Computed values

rev-vdW-DF2 gives the reaction AlH3(N(CH3)3)* → AlH2(N(CH3)3)* + H* on Al/Cu-terminated θ-CuAl2(101) (remark: the path may not begin at the reactant's pose; it probably has a faster way to split) an Al-H separation at the saddle point for the dissociating bond of 2.06 Å, a magnitude of the imaginary frequency at the transition state in the rigid-slab approximation of 295 cm-1, a net Bader charge of the adsorbate at the transition state of -0.47 e and a zero-point energy contribution to the forward activation barrier of -0.06 eV.